Calculated properties

- rhombohedral As2TeS2 (R-3m): r2SCAN+rVV10 net moment 0.0 μB/atom
- Sr3As2 (Pnma): r²SCAN net moment 0.0 μB/atom
- tetragonal Cs3MnBr5 (I4/mcm): r2SCAN+U+rVV10 (remark: the magnetic order is undecided) net moment 0.6 μB/atom
- triclinic YAgTa2Te6 (P-1): r2SCAN+rVV10 net moment 0.0 μB/atom